Calculated properties

r2SCAN+rVV10 predicts that HfCl4 adsorbed on a full inhibitor layer of benzoic acid (bound by PhCOOH + OH* → C7H5O2* + H2O; 3.4 per nm²) on amorphous SiO2 with 4.1 OH per nm² (1.45 nm² cell) (remark: one patch of a glass that a learned potential made; the slab has a lower form) has a smallest separation between an Hf atom of the molecule and an O atom of an inhibitor of 2.19 Å, a height of the precursor's Hf relative to the undisturbed layer's topmost non-H atom of -1.5 Å and a sum of the Bader net atomic charges over the adsorbed molecule of -0.06 e.